monoclinic Mn3Co2Ni7 (P2/m), under biaxial strain of +1.6% in the (001) plane; r2SCAN; D(E) averaged from about 0.4 eV below to about 0.4 eV above EF 0.678 states/eV per atom; spin polarization near the Fermi level -38.45 %; largest atomic spin magnetic moment 3.444 Bohr magnetons
monoclinic Hf2Ti6CN3 (C2/m), uniaxial strain ∥ [100]: -1.5%; r2SCAN; D(E) averaged from about 0.4 eV below to about 0.4 eV above EF 0.474 states/eV per atom; E_strain 1.909 meV/atom; applied uniaxial stress (σ > 0 for tension) -3.122 GPa
trigonal Ta3Si3C4Ge2 (P3m1), pressurized to 20 GPa; PBE; D(E) averaged from about 0.4 eV below to about 0.4 eV above EF 0.369 states/eV per atom
monoclinic ReTcB4 (C2/m), under biaxial strain of +0.75% in the (001) plane; PBE; D(E) averaged from about 0.4 eV below to about 0.4 eV above EF 0.222 states/eV per atom
monoclinic W3MoSi8 (C2/m); revTPSS; D(E) averaged from about 0.4 eV below to about 0.4 eV above EF 0.118 states/eV per atom
trigonal HfTiVN3 (P3m1); WC; D(E) averaged from about 0.4 eV below to about 0.4 eV above EF 0.525 states/eV per atom
trigonal V2S3Se (P3m1); PBE+D3(BJ) (remark: doubtful); D(E) averaged from about 0.4 eV below to about 0.4 eV above EF 0.605 states/eV per atom; spin polarization near the Fermi level -0.48 %
tetragonal MnFe2Ni9 (P4/mmm), (001) in-plane biaxial strain of +1%, no out-of-plane cell relaxation; PBE; D(E) averaged from about 0.4 eV below to about 0.4 eV above EF 0.814 states/eV per atom; spin polarization near the Fermi level -36.35 %; largest atomic spin magnetic moment 3.218 Bohr magnetons
TaNbB2 (Cc); PBEsol; D(E) averaged from about 0.4 eV below to about 0.4 eV above EF 0.219 states/eV per atom; energy per atom referenced to the Amm2 atomic arrangement 0.717 meV/atom
ReMoN2O2 (Pc); PBE; D(E) averaged from about 0.4 eV below to about 0.4 eV above EF 0.327 states/eV per atom
orthorhombic Fe3CoPt3Ni5 (Pmm2), under biaxial strain of +3% in the (001) plane; r2SCAN; D(E) averaged from about 0.4 eV below to about 0.4 eV above EF 0.610 states/eV per atom; spin polarization near the Fermi level -54.68 %; largest atomic spin magnetic moment 3.293 Bohr magnetons
MgTi2O4 spinel (Fd-3m), under biaxial strain of +2% in the (001) plane; r2SCAN+rVV10; D(E) averaged from about 0.4 eV below to about 0.4 eV above EF 0.442 states/eV per atom; spin polarization near the Fermi level 78.99 %; largest atomic spin magnetic moment 0.818 Bohr magnetons
hexagonal Co5Ni2SiGe3 (P-6m2), pressurized to 9 GPa; PBEsol; D(E) averaged from about 0.4 eV below to about 0.4 eV above EF 0.845 states/eV per atom; spin polarization near the Fermi level -22.05 %; largest atomic spin magnetic moment 0.741 Bohr magnetons
orthorhombic Hg3Cd3STe5 (Pmmm), pressurized to 3 GPa; r2SCAN; D(E) averaged from about 0.4 eV below to about 0.4 eV above EF 0.299 states/eV per atom
tetragonal PdNiAuZn (P4222); PBEsol; D(E) averaged from about 0.4 eV below to about 0.4 eV above EF 0.684 states/eV per atom; energy per atom referenced to the F-43m atomic arrangement 9.190 meV/atom
Ni4B3 (C2/c), +1% biaxial strain in the (100) plane; vdW-DF-C09; D(E) averaged from about 0.4 eV below to about 0.4 eV above EF 0.430 states/eV per atom; E_strain 1.717 meV/atom; average of the two in-plane principal stresses (tension taken as positive) 3.109 GPa
monoclinic Li3V3S5Se (Cm), (001) in-plane biaxial strain of +1.5%, no out-of-plane cell relaxation; PBEsol; D(E) averaged from about 0.4 eV below to about 0.4 eV above EF 0.519 states/eV per atom; E_strain 3.764 meV/atom; average of the two in-plane principal stresses (tension taken as positive) 2.770 GPa
tetragonal BaLaCuBO5 (P4bm), shear strain of +4.5% between the [001] and [100] directions; r2SCAN; D(E) averaged from about 0.4 eV below to about 0.4 eV above EF 0.098 states/eV per atom; E_strain 3.736 meV/atom; shear stress 2.032 GPa
TiNbWN3 (Pm); PBEsol; D(E) averaged from about 0.4 eV below to about 0.4 eV above EF 0.230 states/eV per atom
orthorhombic Nb3MoS8 (Pmm2), uniaxial strain ∥ [001]: +2%; LDA+SOC (remark: doubtful); D(E) averaged from about 0.4 eV below to about 0.4 eV above EF 0.574 states/eV per atom
monoclinic SnSi7 (P21/m); GFN1-xTB (tight binding); D(E) averaged from about 0.4 eV below to about 0.4 eV above EF 0.128 states/eV per atom
orthorhombic CoNi3Si8 (Cmmm), under biaxial strain of +3% in the (001) plane; PBEsol; D(E) averaged from about 0.4 eV below to about 0.4 eV above EF 0.252 states/eV per atom
Mo2SeTe3 (P21/m); LDA (VWN); D(E) averaged from about 0.4 eV below to about 0.4 eV above EF 0.358 states/eV per atom
orthorhombic RuIr2NbO8 (Imm2); LAK; D(E) averaged from about 0.4 eV below to about 0.4 eV above EF 0.380 states/eV per atom